Q: What does r2SCAN give for Na6MgO4 [P63mc]?
A: The crystal density is 2.62 g/cm^3, the decomposition energy (negative if stable) is 13 meV/atom and the cohesive energy of the solid is 3.41 eV atom⁻¹.

Task: estimate the rev-vdW-DF2 result for Bi4P2Te3 [P-3m1].
Answer: crystal density 7.82 g/cm^3 and decomposition energy (negative if stable) 62 meV/atom

Q: What does r2SCAN give for Y2AuTe [Cmcm]?
A: The crystal density is 7.80 g/cm^3, the decomposition energy (negative if stable) is 28 meV/atom, the cohesive energy of the solid is 4.73 eV atom⁻¹ and the DOS at the Fermi level is 0.48 per eV per atom.

Q: What does r2SCAN give for wurtzite ZnO [P63mc] (no spin)?
A: The crystal density is 5.72 g/cm^3 and the cohesive energy of the solid is 3.79 eV atom⁻¹.
Experimentally, ZnO (P63mc) has a cohesive energy of 173.8 kcal/mol. Experimentally, ZnO (zincite, P63mc) has a density of 5.61 g/cm³.